Ba1 N2 Zr1 [P4/nmm, no. 129] by r²SCAN => mean phonon frequency ⟨ω⟩ for Ba atoms 89 cm⁻¹, mean phonon frequency ⟨ω⟩ for Zr atoms 235 cm⁻¹, mean phonon frequency ⟨ω⟩ for N atoms 417 cm⁻¹
Ca1 F6 Mg2 [C2/m, no. 12] by r²SCAN => centre of the most intense infrared absorption band 449 cm⁻¹, intensity of the strongest infrared line 489 km/mol, sum of infrared (IR) band intensities 2359 km/mol, highest longitudinal-optic (LO) polar mode frequency 623 cm⁻¹